First-principles data

Gd-substituted polar orthorhombic Hf<sub>0.5</sub>Zr<sub>0.5</sub>O<sub>2</sub> with Gd on 6.25% of cation sites and 1.56% of the O sites vacant to compensate it, (111) film at +3% biaxial strain, one quasi-random Hf15Zr15Gd2O63 cell, uniform polarization reversal through the tetragonal structure
functional: DFT (PBEsol)
remark: the same calculation in r2SCAN+rVV10 missed its lab check; real films switch at far lower fields
intrinsic coercive field for forward switching, from the steepest slope of the energy path: 13.3 MV/cm
intrinsic coercive field from the maximum slope of the switching path, backward: 2.6 MV/cm

polar orthorhombic (Pca21) ZrO<sub>2</sub> with La on 12.5% of the cation sites and compensating vacancies on 3.12% of the O sites, with the dopants filling adjacent cation planes in turn, normal to the polar phase's b axis, stress-free, Zr28La4O62 cell, uniform polarization reversal with the polar and spacer layers swapping roles
functional: DFT (PBEsol)
remark: the same calculation in r2SCAN+rVV10 missed its lab check; real films switch at far lower fields
intrinsic coercive field for forward switching, from the steepest slope of the energy path: 6.8 MV/cm
intrinsic coercive field from the maximum slope of the switching path, backward: 3.7 MV/cm